First-principles data

compound, symmetry, method, remark, result
Ti2GaB6 (titanium gallium boride), R-3m, PET-OMat-S (machine-learned potential), -, "c44 140.8 GPa; Voigt-Reuss-Hill Poisson ratio ν_VRH 0.209; longitudinal sound speed in the polycrystalline material 9.909 km/s; speed of sound (shear waves, polycrystal) 6.011 km/s; elastic-constant Debye temperature TD 956.9 K"
Au3Cu2In intermetallic, P-6m2, PET-OMat-S (machine-learned potential), -, "c44 36.54 GPa; Voigt-Reuss-Hill Poisson ratio ν_VRH 0.418; longitudinal sound speed in the polycrystalline material 3.095 km/s; speed of sound (shear waves, polycrystal) 1.162 km/s; elastic-constant Debye temperature TD 152.6 K"
MnFeO3, R3, SevenNet-0 (machine-learned potential), -, "c44 43.13 GPa; Voigt-Reuss-Hill Poisson ratio ν_VRH 0.328; longitudinal sound speed in the polycrystalline material 5.959 km/s; speed of sound (shear waves, polycrystal) 3.017 km/s; elastic-constant Debye temperature TD 457.6 K"
W3VC2Si2, P3m1, PET-OMat-S (machine-learned potential), -, "c44 151.6 GPa; Voigt-Reuss-Hill Poisson ratio ν_VRH 0.300; longitudinal sound speed in the polycrystalline material 5.726 km/s; speed of sound (shear waves, polycrystal) 3.058 km/s; elastic-constant Debye temperature TD 437.4 K"
InFeVBr6, P312, SevenNet-l3i5 (machine-learned potential), not the ground state, "c44 6.20 GPa; Voigt-Reuss-Hill Poisson ratio ν_VRH 0.322; longitudinal sound speed in the polycrystalline material 2.648 km/s; speed of sound (shear waves, polycrystal) 1.356 km/s; elastic-constant Debye temperature TD 144.5 K"
MgTiIrPt, I-4m2, MACE-MPA-0 (machine-learned potential), -, "c44 87.31 GPa; Voigt-Reuss-Hill Poisson ratio ν_VRH 0.331; longitudinal sound speed in the polycrystalline material 4.764 km/s; speed of sound (shear waves, polycrystal) 2.394 km/s; elastic-constant Debye temperature TD 322.6 K"
Hg2SiSe4, I-4, MACE-MPA-0 (machine-learned potential), -, "c44 17.55 GPa; highest zone-center phonon frequency of the computed cell 364.0 cm-1; Voigt-Reuss-Hill Poisson ratio ν_VRH 0.285; longitudinal sound speed in the polycrystalline material 2.804 km/s; speed of sound (shear waves, polycrystal) 1.537 km/s; elastic-constant Debye temperature TD 168.3 K"
Hg6S3Se2Te, P31m, PBEsol, -, "c44 11.73 GPa; Voigt-Reuss-Hill Poisson ratio ν_VRH 0.377; longitudinal sound speed in the polycrystalline material 3.008 km/s; speed of sound (shear waves, polycrystal) 1.336 km/s; elastic-constant Debye temperature TD 147.9 K"